At the PBE0-D3(BJ)/SMD//B3LYP-D4 with no outer waters level, the aqueous conversion of [Ce(C3H2O4)2(H2O)4] (square antiprismatic, singlet, ligand bound by 4 carboxyl O) to [Ce(C3H2O4)2(H2O)3] (capped trigonal prismatic, singlet, ligand bound by 4 carboxyl O) (balanced by liquid water; ligand, in any protonation state: malonate) (remark: not checked against measurements) shows a ΔG⦵ at 25 °C of 0.3 kJ mol⁻¹.
According to r²SCAN, an In atom (bonded to 6 O; 3.85 Å from the defect) at an O vacancy holding one H (charge -1; as H on metal; the missing O was bonded to 2 In and 2 Zn; nearest metals Zn at 1.8 Å, Zn at 1.9 Å, In at 2.1 Å, In at 2.6 Å and Zn at 3.7 Å) in amorphous In-Ga-Zn oxide (In:Ga:Zn = 3:1:1) (remark: not checked against measurements; a learned potential made the glass; it may ionize in a larger cell; metals trap two of the electrons, and in HSE06 such forms are almost never as stable as charge +1; without the cell's charged background, about 0.2 eV higher per unit of positive charge; with the core hole its sign may differ) has an In 1s BE shift (initial state only) vs. mean In BE of the defect-free film of -0.03 eV and an initial-state In 1s core-level binding energy shift relative to the same atom in the defect-free structure of -0.03 eV.